First-principles data

Crystal & Space group & Functional & Energy separation between the two highest valence bands [eV] \\
\hline
PbTmCuSe3 & Pnma & DFT-r2SCAN & 0.00 \\
Ag3NbCl2F6 & C2/m & DFT-r2SCAN & 0.03 \\